Computed values

| Formula | Symmetry | Case | Theory | Remark | Result |
|---|---|---|---|---|---|
| MgS₃Zn₂ | Cmc2₁ | - | derived from first-order quasi-harmonic phonons in HSE06 (with r2SCAN's k-mesh correction) | - | absolute difference between the HSE06 mean linear thermal expansion coefficient at 300 K and 17 × 10⁻⁶/K 10.47 ppm/°C |
| ordered AgIn₀.₅Ga₀.₅Se₂ | I-4 | - | G0W0 from r2SCAN, with spin-orbit coupling where it matters, at 300 K | - | conduction-band density of states mass from G₀W₀ 0.11 m_0 |
| ordered ZnSe₀.₂₅S₀.₇₅ | P-43m | temperature: 300 | GGA-PBEsol | - | lattice thermal conductivity along the most conductive direction at 300 K from the Boltzmann transport equation with PBEsol 20.57 W m⁻¹ K⁻¹; average lattice thermal conductivity of the isotopically pure crystal at 300 K (BTE, PBEsol) 21.76 W m⁻¹ K⁻¹; 4ph share of the total scattering rate of heat-carrying phonons in a PBEsol phonon BTE calculation at 300 K 16.1 %; Λ50 (PBEsol phonon BTE, 300 K) 303.1 nm; phonon thermal conductivity in the a direction at 300 K from the BTE with PBEsol force constants 20.57 W m⁻¹ K⁻¹; BTE-calculated LTC parallel to the b axis at 300 K using the PBEsol functional 20.57 W m⁻¹ K⁻¹ |
| Ag₂MgSe₃SiTe(001) surface | Cm | - | r²SCAN | - | surface energy per unit area 0.27 J m⁻² |
| AgAl₂Y | R-3m | - | r²SCAN | - | formation energy per atom -0.46 eV per atom |
| CoTi2O5 | Cmcm | gap: HSE06, wavelength: 589, thickness: 500 | r2SCAN+U with independent particles and HSE06's gap, where absorption reaches 1 per μm | 0.40 eV above the gap | E(α = 1 μm⁻¹) 3.58 eV |
| MgNi₄O₆ | Cmcm | - | r²SCAN | - | V/N 9.1 Å³ per atom |
| Hf₄N₅Na | Immm | - | r²SCAN | - | crystal density 11.45 g/cm3; energy above the lowest-energy combination of other phases 33 meV atom⁻¹; cohesive energy 6.78 eV per atom; density of states at the Fermi level 0.16 per eV per atom |
| CuInMg₂S₄ | Pmn2₁ | - | HSEsol | - | static dielectric constant 7.3 |
| BaCrO₄ | Pnma | - | HSE06, on the structure from r2SCAN | - | electronic contribution to the relative permittivity at the HSE06 level 3.33 |
| B₆Co₂Pr₅ | R-3m | - | r²SCAN | 4f moments left out | magnetic moment per atom 0.00 μ_B/atom |
| NbNi2Al5 | I4/mmm | (101) surface, no spin | r2SCAN+rVV10 | - | surface energy per unit area 2.00 J m⁻² |
| BaLi₂MnO₈V₂ | P-3 | - | r2SCAN+U | - | formation energy per atom -2.63 eV per atom |
| Ag₂STe₂(310) surface | C2/m | - | r2SCAN+rVV10 | - | surface energy per unit area 0.33 J m⁻² |
| FeSb₄ | C2/m | temperature: 300 | GGA-PBEsol | without scattering by electrons; metallic, and in good metals electrons carry most of the heat; the lattice part leaves out scattering by electrons, so may be too high | lattice thermal conductivity along the most conductive direction at 300 K from the Boltzmann transport equation with PBEsol 11.20 W m⁻¹ K⁻¹; average lattice thermal conductivity of the isotopically pure crystal at 300 K (BTE, PBEsol) 9.54 W m⁻¹ K⁻¹; phonon thermal conductivity in the a direction at 300 K from the BTE with PBEsol force constants 10.41 W m⁻¹ K⁻¹; BTE-calculated LTC parallel to the b axis at 300 K using the PBEsol functional 8.92 W m⁻¹ K⁻¹; lattice thermal conductivity κl parallel to c at T = 300 K from Boltzmann transport calculations with the PBEsol functional 8.39 W m⁻¹ K⁻¹ |
| B₂BeC₂ | Pmmn | gap: HSE06, wavelength: 248, period: 100, width: 30, height: 200 | r2SCAN with the gap of HSE06, with independent particles | - | film refractive index at 248 nm 2.83; film k at 248 nm 1.71 |
| Ni3Ti-type Pt₃Ti | - | - | r²SCAN | - | crystal density 17.44 g/cm3; energy above the lowest-energy combination of other phases -65 meV atom⁻¹; cohesive energy 6.33 eV per atom; density of states at the Fermi level 0.23 per eV per atom |
| Sm2(CN2)3 | R-3c | - | Boltzmann equation in r2SCAN | - | off-diagonal fraction κOD/κL at 300 K (BTE, r2SCAN) 17.43 %; highest-to-lowest directional ratio of lattice thermal conductivity κl at 300 K obtained by solving the BTE with r2SCAN force constants 1.85; minimum over directions of the lattice thermal conductivity κl at 300 K from r2SCAN Boltzmann transport 1.48 W m⁻¹ K⁻¹; average frequency-normalised phonon linewidth at 300 K (Boltzmann transport, r2SCAN) 4.73 %; Tr(κL)/3 (r2SCAN, T = 300 K) 1.9 W m⁻¹ K⁻¹ |
| Ti5Os | C2/m | (110) surface | r²SCAN | - | work function 3.40 eV |
| D019 Ti3In | P63/mmc | - | r²SCAN | - | middle principal plasma frequency normalised by the highest 0.67; fraction of incident solar radiation absorbed by a flat surface 42 %; daylight transmittance at a film thickness of 200 nm 0.00 %; plasmonic figure of merit −ε′/ε″ at 555 nm 0.00; optical reflectivity at a wavelength of 555 nm 49 %; variation of reflectance R with polarisation at 555 nm 2 points |
| WSeS | Pnma | temperature: 300 | r2SCAN+rVV10 | - | κL along the highest-κ direction at 300 K (r2SCAN, BTE) 80.07 W m⁻¹ K⁻¹; isotopically pure average lattice thermal conductivity at 300 K (r2SCAN, BTE) 51.68 W m⁻¹ K⁻¹; proportion of heat-carrying phonon scattering due to four-phonon interactions in an r2SCAN BTE calculation at 300 K 2.3 %; r2SCAN BTE mean free path Λ50 at 50% thermal conductivity accumulation at 300 K 189.1 nm; a-axis lattice thermal conductivity at 300 K (r2SCAN, phonon BTE) 2.41 W m⁻¹ K⁻¹; κL along b at 300 K (r2SCAN, phonon BTE) 80.07 W m⁻¹ K⁻¹ |
| ordered ZnSiAs₁.₅P₀.₅ | C2 | - | r2SCAN+rVV10 | - | crystal density 4.46 g/cm3; energy above the lowest-energy combination of other phases 3 meV atom⁻¹; cohesive energy 3.51 eV per atom |
| As₂Ga₂Rb₃ | Immm | - | vdW-DF-cx | - | computed bandgap energy 0.00 eV |
| Ba₃O₈Ta₂(01-15) surface | R-3m | - | r²SCAN | - | ionisation energy 6.18 eV |
| lautite (AsCuS) | Pnma | - | Meep, on r2SCAN | - | wire-grid PER at 365 nm 28.7 dB; wire-grid polarizer transmittance at 365 nm 65 % |
| CuGaSnSe4 | I-4 | - | HSE | - | formation energy per atom -0.53 eV per atom |
| CHf₃Si | Cmcm | - | the bands' velocities (r2SCAN, with PBEsol's spin-orbit correction) | - | plasma frequency ωp (r²SCAN, with any spin-orbit correction) 4.00 eV |
| AsSe₂ | C2 | - | r2SCANh | - | V/N 29.2 Å³ per atom |
| Mg2In2Te5 | P-3m1 | - | rev-vdW-DF2 | - | crystal density 5.17 g/cm3; energy above the lowest-energy combination of other phases 19 meV atom⁻¹ |
| C14 TiZn₂(11-21) surface | - | - | r²SCAN | - | surface energy per unit area 1.83 J m⁻² |
| AlCdSbTe | R3m | - | QSGW | - | lowest direct quasiparticle bandgap at the QSGW level 2.14 eV |
| L10 FePd | P4/mmm | - | r2SCAN+DMFT at 600 K with a fixed double counting | - | DMFT luminous transmittance of a 10 nm thick metallic film 21 %; paramagnetic gap from the DMFT optics calculation 0.0 eV; ∫σ_DMFT(ω)dω/∫σ_band(ω)dω for ħω below 0.5 eV 41 %; α_DMFT(λ = 5000 nm) 31.2 per μm; 5000 nm optical reflectivity within DMFT 85 %; solar absorptance αs of a planar surface (DMFT) 31.8 % |